Crystal & Case & Functional & Remark & IR band intensity per simulation cell (electric field along the surface normal) [km/mol] \\
\hline
(101) surface of α-cristobalite SiO₂ with 4.9 Q³ silanols/nm² & band of the twist of CH2 bonded to C and N (2 modes per cell) at the reacting site after the step O-H* + SiMe3(NEt2) → O-SiMe2(NEt2)* + CH4, simulation cell of 1.6 nm² & DFT (PBEsol) & not checked against measurements; the product may have lower forms & 32 \\